Simulation summary

SG4 gives the (10-10) surface plane of SnIrLa (P-62m) (12.9 Å thick film) an E_vac − EF of 2.7 eV.

r2SCAN+SOC gives the (110) surface plane of AlRu2Ce2 (Cmce) (10.1 Å thick film) (remark: doubtful: the cells may differ in a second way, such as a distortion that only some of them made, so their differences needn't come from the stated change) a density of states N(E) averaged over approximately EF ± 0.2 eV of 1.322 states/eV per atom.